First-principles data

Crystal & System & Functional & Remark & Result \\
\hline
dried amorphous SiO$_{2}$ substrate with exposed, strained silicon sites and 1.4 × 10¹⁴ free OH groups per cm² & N atom (bonded to 2 C and Hf) of intact adsorbed HfCp(NMe2)3, coverage 0.69 × 10¹⁴ cm⁻² & PBEsol ΔSCF on r2SCAN+rVV10 geometries & not checked against measurements; one small patch, and a learned potential made the glass; the surface is metastable, as it has a lower form; partly dissociated, with a bond stretched by over 18% & core-level shift of N 1s, referenced to N bonded to 2 C and Hf in isolated HfCp(NMe2)3, mean of 3 such atoms 1.38 eV \\
the reaction Ni(EtCp)2* → Ni(cyclo[C(CHCH3)CHCHCHCH])(EtCp)* + H* on Ni/Si-terminated NiSi(111) precovered with 2.6 Si per nm² & 1.54 nm² cell & rev-vdW-DF2 & - & TS C···H distance (bond cleavage) 1.63 angstrom; imaginary frequency of the transition state (magnitude, rigid slab) 551 cm⁻¹; net atomic Bader charges summed over the adsorbate in the transition state -0.64 e; change in forward activation energy on including zero-point energy -0.19 eV \\
bare Mo(110) & loss peak (mostly the C-H stretch of CH3 bonded to C; the higher in wavenumber of 2 such) in the infrared difference spectrum (after less before, reacting groups only, field normal to the surface, 20 cm-1 line width) of the step Et* → CH2=CH2* + H* (earlier: Et is adsorbed alone), 1.1 nm² cell & r2SCAN+rVV10 & such values missed their lab check in r2SCAN+rVV10; the product may have lower forms & ω$_{harm}$ 3041 cm⁻¹ \\
free-standing α-PbO$_{2}$-type (Pbcn) TiO$_{2}$(110) slab with 4 cation layers & Miller indices referred to a 4.5 × 5.5 × 4.9 Å cell, 3 H$_{2}$O adsorbed per 35 Å² surface cell on each side & LDA on r2SCAN+rVV10 geometries & not checked against measurements; some molecules are loosely bound and turn easily; sensitive to the arrangement of H & absolute electrostatic potential energy difference between the vacuum regions on either side of the slab 0.41 eV \\
HfO$_{2}$ in the antipolar Pbca structure, dual-substituted on the cation sublattice with 6.25% Ca and 12.5% Nb & σ = 0, single SQS configuration, Hf$_{26}$Nb$_{4}$Ca$_{2}$O$_{64}$ & r²SCAN & not checked against measurements & relative energy with respect to the ferroelectric Pca2_1 phase -12.4 meV per formula unit \\
amorphous In-Zn oxide (In:Zn = 1:2) & Zn atom (with a share of the trapped electrons; neighbours O at 1.95, 1.96 and 2.01 Å; nearest metal In at 2.65 Å; 2.09 Å from the defect) at an O vacancy (charge 0; the missing O was bonded to 2 In and 2 Zn; nearest metals In at 1.7 Å, Zn at 2.1 Å, Zn at 2.4 Å, In at 2.6 Å and Zn at 3.2 Å) & LAK ΔSCF on r2SCAN geometries & not checked against measurements; a learned potential made the glass; it may ionize in a larger cell & Zn 2p BE shift vs. mean Zn BE of the defect-free film -0.28 eV \\
(2×1)-reconstructed Si(100) surface with each dimer atom capped by one Cl & S atom (in Cl2S, which has no bond to the surface; bonded to 2 Cl) of reacted SOCl2 (split into Cl2S (with no bond to the surface) and O (on Si)), coverage 0.85 × 10¹⁴ cm⁻² & r2SCAN ΔSCF on r2SCAN+rVV10 geometries & not checked against measurements; other products may be lower & S 2p3/2 initial-state CLS relative to the S bonded to O and 2 Cl in the free SOCl$_{2}$ molecule -2.64 eV \\
amorphous InGaZnO_x (In/Ga/Zn molar ratio 1/4/1) & Ga atom (bonded to 5 O; 3.73 Å from the defect) at interstitial H (charge -1; as H on metal; nearest metals Ga at 1.6 Å, Zn at 2.7 Å, Ga at 3.1 Å, Ga at 3.2 Å and Zn at 3.3 Å) & r²SCAN & not checked against measurements; a learned potential made the glass; usually not the lowest form at this charge; without the cell's charged background, about 0.2 eV higher per unit of positive charge; with the core hole its sign may differ & Ga 1s XPS binding energy shift (initial-state approximation) referenced to the mean of all Ga sites in the defect-free film 0.03 eV; initial-state Ga 1s core-level binding energy shift relative to the same atom in the defect-free structure 0.00 eV \\
the gas-phase ligand exchange PtHCl(CO)2 + SiH4 → PtH2(CO)2 + SiH3Cl & - & PBE0-D3(BJ)//ωB97X-D3(BJ) & not checked against measurements & singlet TS enthalpy at 298 K with respect to the isolated reactants (step 2 of 2) 74.4 kJ/mol \\
oxidation of the Si–Ge bond in the SiGe cluster model SiH$_{2}$(GeH$_{3}$)-GeH$_{3}$ by H$_{2}$O$_{2}$ in aqueous solution & single-step oxidation in 1 M etchant, 4 extra water molecules treated explicitly & r2SCAN-D4/SMD//B3LYP-D4 & this method missed its lab check & relative Gibbs energy of the pre-reactive complex (25 °C, separated reactants as zero) 25.1 kJ/mol; free-energy barrier relative to infinitely separated reactants, Si-O forms, Ge-O forms, Si-Ge breaks, O-O breaks, 4 H transfers, 25 °C 82.4 kJ/mol; relative Gibbs energy of the post-reaction complex (25 °C, separated reactants as zero) -391.2 kJ/mol \\
inward diffusion of O at the Si-terminated hexagonal MoSi$_{2}$(10$\bar{1}$1) surface & most weakly bound O adatom at a coverage of 5.6 atoms/nm² (4 per cell), the rest remaining adsorbed, from its most stable surface site to its most stable subsurface site within 2.15 Å of the surface & rev-vdW-DF2 & not checked against measurements; rough, as the saddle is mainly a motion of other atoms; the saddle leads to a state with a displaced host atom & ZPE correction to the activation energy -0.04 eV; attempt frequency ν$_{0}$ (T = 300 °C) 9.3e+12 s⁻¹ \\
4H-silicon carbide & silver in an interstitial position, 4H polytype, charge 0, spin 1/2, about Cs symmetry, nucleus: Ag with 5 C at 2.00 to 2.44 Å and 5 Si at 2.15 to 2.46 Å, part of the defect, 2.15 Å from the atom with the most spin & DD-PBE0 on HSE06 geometries & transition-metal guests' couplings missed their lab check; this charge is never the stable one & ¹⁰⁷Ag isotropic hyperfine parameter A$_{iso}$ 8.74 MHz; ¹⁰⁷Ag dipolar hyperfine coupling T (A$_{∥}$ = a$_{iso}$ + 2T) -3.63 MHz \\